Simulation summary

crystal; symmetry; case; theory; result
monoclinic HfO2; -; +5.4% shear strain between [001] and [010]; PET-OMAD-S (machine-learned potential); "E_strain 10.25 meV atom⁻¹; τ_shear 5.283 GPa"
perovskite F3KZn; -; -0.75% uniaxial strain along [001]; PBEsol; E_strain 0.319 meV atom⁻¹
AlAs2In3Sb2; C2; -1.6% biaxial strain in the (100) plane; MACE-MPA-0+D3(BJ) (machine-learned potential); "E_strain 2.598 meV atom⁻¹; average of the two in-plane principal stresses (tension taken as positive) -0.881 GPa"
TaW; Cmmm; +3% uniaxial strain along [010]; SevenNet-0 (machine-learned potential); "E_strain 7.010 meV atom⁻¹; applied uniaxial stress (σ > 0 for tension) 4.339 GPa"
wurtzite GaP; -; +1% biaxial strain in the (0001) plane; GFN1-xTB (tight binding); "E_strain 2.141 meV atom⁻¹; average of the two in-plane principal stresses (tension taken as positive) 1.492 GPa"
cubic F3RbZn; -; +1% biaxial strain in the (110) plane; PBEsol; E_strain 0.923 meV atom⁻¹
Ga2InMn9; P-62m; +2% biaxial strain in the (0001) plane; PET-OMat-S (machine-learned potential); "E_strain 3.433 meV atom⁻¹; average of the two in-plane principal stresses (tension taken as positive) 1.598 GPa"
filled skutterudite Fe4NaSb12; -; +4.5% biaxial strain in the (001) plane; SevenNet-l3i5 (machine-learned potential); "E_strain 38.52 meV atom⁻¹; average of the two in-plane principal stresses (tension taken as positive) 5.347 GPa"
ordered Ge0.875Si0.125; P3m1; -0.75% uniaxial strain along [11-20]; PBEsol; "E_strain 0.547 meV atom⁻¹; applied uniaxial stress (σ > 0 for tension) -0.997 GPa"
ordered Sn0.5Ge0.5O2; P2/c; -2.4% biaxial strain in the (100) plane; r2SCAN; "E_strain 13.68 meV atom⁻¹; average of the two in-plane principal stresses (tension taken as positive) -8.948 GPa"
ordered Sn0.5Si0.5C; P-4m2; +1% biaxial strain in the (100) plane, other dimensions held; PET-OMat-S (machine-learned potential); "E_strain 3.353 meV atom⁻¹; average of the two in-plane principal stresses (tension taken as positive) 3.987 GPa"
CoGa5Tb; P4/mmm; +3.6% biaxial strain in the (100) plane, other dimensions held; PET-OMat-S (machine-learned potential); "E_strain 26.53 meV atom⁻¹; average of the two in-plane principal stresses (tension taken as positive) 6.067 GPa"